Relaxed structures from a DFT study of Al on Mg's site next to a vacancy of O in MgO (Fm-3m)

They can include metastable forms, forms that only their symmetry keeps from distorting, and reference structures, such as a clean host or a free molecule. Many lattices were held, and may come from another functional. Learned potentials proposed many of the starting structures, and made any amorphous part.

A supercell with the defect (1 Al, 79 Mg and 79 O atoms, charge +1), relaxed in r2SCAN:
159
Lattice="4.2038 8.4076 -8.4076 8.4076 8.4076 4.2038 8.4076 -8.4076 4.2038" pbc="T T T"
O 8.408 4.204 -6.303
Mg 4.204 6.302 -6.306
O 6.309 6.304 -6.302
Mg 8.409 6.305 -6.303
Mg 6.31 8.398 -6.305
O 8.41 8.406 -6.303
O 8.408 2.103 -4.204
Mg 10.51 2.1 -4.204
O 12.612 2.102 -4.198
O 2.1 4.203 -4.204
Mg 4.203 4.207 -4.203
O 6.306 4.203 -4.202
Mg 8.406 4.202 -4.205
O 10.514 4.21 -4.199
O 4.199 6.303 -4.2
Mg 6.302 6.304 -4.203
O 8.419 6.306 -4.188
Mg 10.503 6.308 -4.21
O 6.306 8.405 -4.202
Mg 8.406 8.41 -4.205
O 10.514 8.406 -4.199
O 8.407 10.51 -4.204
Mg 10.507 10.512 -4.207
O 12.612 10.5 -4.191
O 10.509 12.611 -4.206
O 12.611 6.319 -4.082
Mg 6.308 0.003 -2.102
O 8.405 -0.002 -2.106
Mg 10.505 -0.01 -2.104
O 12.611 -0.013 -2.102
Mg 12.612 2.04 -2.102
O 2.102 2.102 -2.102
Mg 4.203 2.104 -2.1
O 6.305 2.103 -2.103
Mg 8.406 2.1 -2.103
O 10.516 2.102 -2.103
O 14.707 2.102 -2.101
O 4.2 4.204 -2.101
Mg 6.303 4.204 -2.102
O 8.419 4.217 -2.102
Mg 10.5 4.198 -2.102
Mg 14.723 4.197 -2.102
O 16.804 4.217 -2.103
O 6.301 6.305 -2.099
Mg 8.384 6.308 -2.101
O 10.631 6.319 -2.102
Al 12.611 6.336 -2.102
O 14.592 6.318 -2.102
O 12.611 8.28 -2.102
O 8.416 8.398 -2.102
Mg 10.497 8.423 -2.102
Mg 14.726 8.422 -2.102
O 16.807 8.398 -2.103
Mg 8.405 10.511 -2.103
O 10.522 10.5 -2.103
Mg 12.612 10.536 -2.102
O 14.7 10.5 -2.102
Mg 10.508 12.615 -2.103
O 12.612 12.614 -2.102
Mg 14.714 12.615 -2.101
O 12.612 6.318 -0.123
Mg 6.306 -2.101 0
O 8.404 -2.102 -0.005
Mg 10.508 -2.103 -0.004
O 2.104 -0.002 -0.001
Mg 4.204 0.001 0.003
O 6.306 -0.001 0
Mg 8.407 0.001 -0.004
O 10.507 -0.002 0
Mg 12.61 -0.01 0.004
Mg 2.102 2.1 0
O 4.203 2.102 0.001
Mg 6.306 2.102 0
O 8.409 2.102 -0.002
Mg 10.51 2.1 -0.002
O 12.611 2.102 -0.007
Mg 14.712 2.1 -0.001
Mg 4.205 4.202 -0.002
O 6.306 4.206 0
Mg 8.406 4.202 0.001
O 10.514 4.21 -0.005
Mg 12.611 4.198 0.009
O 14.709 4.21 -0.005
Mg 16.817 4.203 0
Mg 6.306 6.306 0
O 8.42 6.306 -0.014
Mg 10.504 6.308 0.006
Mg 14.72 6.308 0.005
O 16.804 6.306 -0.016
Mg 18.921 6.305 -0.002
Mg 8.407 8.41 0.002
O 10.515 8.406 -0.005
Mg 12.612 8.422 0.012
O 14.708 8.406 -0.006
Mg 16.817 8.41 0.001
O 18.917 8.405 -0.002
Mg 10.507 10.512 0.002
O 12.611 10.5 -0.013
Mg 14.715 10.512 0.002
Mg 6.304 -4.206 2.1
O 8.407 -4.191 2.113
Mg 10.51 -4.205 2.1
O 6.319 -2.102 2.114
Mg 8.407 -2.1 2.078
O 10.494 -2.102 2.113
Mg 12.608 -2.103 2.103
Mg 6.304 0.003 2.101
O 8.407 -0.01 2.11
Mg 10.51 0.002 2.1
O 12.608 -0.002 2.104
Mg 14.709 0.001 2.102
Mg 4.205 2.1 2.102
O 6.307 2.103 2.102
Mg 8.408 2.104 2.099
O 10.509 2.103 2.101
Mg 12.611 2.1 2.103
O 14.712 2.102 2.1
Mg 6.309 4.204 2.101
O 8.411 4.204 2.101
Mg 10.509 4.203 2.103
O 12.612 4.217 2.09
Mg 14.715 4.202 2.103
O 16.815 4.204 2.098
O 6.311 6.305 2.098
Mg 8.411 6.305 2.1
O 10.525 6.306 2.09
Mg 12.612 6.308 2.125
O 14.7 6.306 2.089
Mg 16.814 6.305 2.098
O 18.913 6.303 2.097
O 8.411 8.406 2.099
Mg 10.509 8.41 2.103
O 12.612 8.398 2.093
Mg 8.408 -4.21 4.194
O 10.505 -4.198 4.208
Mg 10.515 -2.1 4.197
O 12.599 -2.102 4.217
Mg 8.407 0.015 4.191
O 10.504 -0.001 4.208
Mg 12.612 0.003 4.202
O 14.713 -0.001 4.204
Mg 10.512 2.105 4.201
O 12.61 2.104 4.204
Mg 14.713 2.102 4.203
O 16.816 2.103 4.203
Mg 8.409 4.207 4.202
O 10.511 4.203 4.203
Mg 12.612 4.204 4.207
O 14.713 4.206 4.203
Mg 16.814 4.204 4.2
O 8.412 6.304 4.2
Mg 10.511 6.305 4.207
O 12.615 6.305 4.208
Mg 8.409 8.397 4.199
Mg 12.635 -2.1 6.305
Mg 14.717 0.001 6.305
Mg 12.614 2.104 6.306
O 14.715 2.102 6.306
Mg 16.815 2.1 6.304
